LDA run on Ba5 S3 Se1 Te1 (Imm2, #44) (remark: doubtful: it includes the strain energy of another functional's geometry) finished: mixing enthalpy with respect to Immm Ba5Se4Te and Immm Ba5S4Te = 6.216 meV per atom